Simulation summary

Formula  Space group  System  experiment  Functional  Calculated electronic band gap [eV]
AlGa2P2Sb  Cm, #8  (100) plane strained biaxially by +2%  -  AM05  0.74
ordered Mg0.5Cd0.5PtIn  P-4m2, #115  (001) plane strained biaxially by +2%  -  rMS-RPBEl  0.00
CuV2O6  P-1  -1% uniaxial strain along [001]  -  GGA-PBEsol  0.52
ordered Mg0.5Cd0.5O  I-42d, #122  -  -  DD-RSH-CAM  4.02
Ba2SrHf3O9  P-3m1, #164  -  -  HSE  5.25
TiAg2Sb  P4/mmm, #123  lattice parameters set to TiCu2Sb values  -  HISS  0.00
Cs2SrOsO6  Fm-3m, #225  -  -  DD-r2SCANH  3.01
germanium(IV) sulfide  Ibam, #72  lattice parameters set to SiS2 values  unstrained GeS2 (phase not stated): band gap 3.4 eV  HSE06+D3  3.24
La6Al3ZnCd2  Cmmm, #65  -  -  GGA-PBEsol  0.00
Cs2NaInBr4  P2/m, #10  lattice parameters set to Cs2NaInI4 values  -  r2SCANh  4.00
wurtzite zinc sulphide  -  -  band gap 3.91 eV (2H, 2 K, gap at Gamma)  DD-r2SCANH  3.91
monoclinic zirconium dioxide  -  uniaxial strain ∥ [010]: -1.2%  unstrained ZrO2 (monoclinic, P21/c): band gap 5.83 eV (direct)  GW (G₀W₀@HSE06)  5.73
BaSrPtGe  R3m, #160  -  -  LDA  0.00
Pb2CdSSe2  I4mm  -  -  LAK  0.49
MgLa3O  Pm-3m, #221  -  -  HSE12s  0.00
ordered Mg0.5Zn0.5S  P-4m2, #115  -  -  HSE  3.71
Ca3Ga3Si2NbO14  P321  -  -  HSE  5.34
ZrWSn2S8  C2/m, #12  -  -  HSE12s+SOC  0.00
ordered InSe0.5S0.5  P3m1, #156  -  -  HSE06+D3  1.50
CdSbO2F  P21/m  +1% biaxial strain in the (100) plane, other dimensions held  -  RS-DDH  3.90
LuAl2Si2  P-3m1, #164  (0001) plane strained biaxially by -0.8%  -  r²SCAN  0.00
W2V2SSe7  P3m1  -  -  HSE  0.00
SbAl3As4  P3m1  -  -  GGA-PBEsol  0.00
B4PAs2Sb  Pmm2, #25  -  -  PBE0  2.06
La2In3Sn  Cm  -  -  HSE  0.00
cadmium diarsenide  I4122, #98  (110) plane strained biaxially by -4.5%  unstrained CdAs2 (tetragonal, I4122): band gap 1.0 eV  r²SCAN  0.71
CaAuInGa  C2/m  -  -  HSE  0.00
LaSeCl  Pnma, #62  lattice parameters set to LaTeCl values  -  HSE  2.53
ZrTa3Si3GeTe4  Cm  -  -  HSE12s  0.00
Ca3ZnAl3Ga2  P-62m, #189  -  -  r²SCAN  0.00
silver orthophosphate  P-3m1, #164  -  -  mTASK  1.24
TiPd2  I4/mmm, #139  uniaxial strain ∥ [001]: -2%  -  TPSS  0.00